Computed values

Calculations on InGa3As4 in Amm2 with r2SCAN yield a ΔE_mix vs. P42/mnm InAs and P42/mnm GaAs of 20.23 meV/atom.